compound	space group	theory	result
tetragonal Al<sub>4</sub>C<sub>2</sub>SeS	I-4, tetragonal	r²SCAN	first-order pressure coefficient of the electronic gap -9.6 meV/GPa; theoretical dE_g/d ln V 1.11 eV; theoretical hydrostatic deformation potential of the lowest direct gap (dE/d ln V) 1.11 eV; B 115 GPa
rhombohedral Zr<sub>4</sub>Hf<sub>2</sub>Sc	R-3m, rhombohedral	r²SCAN	DOS at E<sub>F</sub> with SOC 0.88 per eV per atom; cohesive energy E<sub>c</sub> including the spin-orbit interaction 5.46 eV/atom
monoclinic MnO<sub>5</sub>S	C2/c, monoclinic	r²SCAN+U	theoretical minimum direct energy gap 1.02 eV
orthorhombic Pt<sub>3</sub>Co<sub>4</sub>Fe	Immm, orthorhombic	r²SCAN	ρλ along the worst axis 17.0 ×10⁻¹⁶ Ω m²; current spin polarization 51 %